{"compound": "fluorite-type LaH2", "system": "relaxed using the r2SCAN functional", "method": "LAK + Boltzmann transport with a constant relaxation time", "remark": "the same calculation in r2SCAN missed its lab check on Hall coefficients for a constant mean free path", "ordinary RH (295 K, B → 0) [×10⁻¹⁰ m³/C]": -0.865}